Simulation summary

- CaMgF4 [P4/mmm]: LDA (remark: doubtful: it includes the strain energy of another functional's geometry) E_mix (ref. CaF2 and MgF2, both Fm-3m) 44.80 meV atom⁻¹
- CaMg3F8 [Pm-3m]: PBE (remark: doubtful: the cell and its end members may not have kept one structure) E_mix (ref. CaF2 and MgF2, both Fm-3m) 39.08 meV atom⁻¹
- Ca3MgF8 [Pm-3m]: r²SCAN+D4 (remark: doubtful: it includes the strain energy of another functional's geometry) E_mix (ref. CaF2 and MgF2, both Fm-3m) 35.30 meV atom⁻¹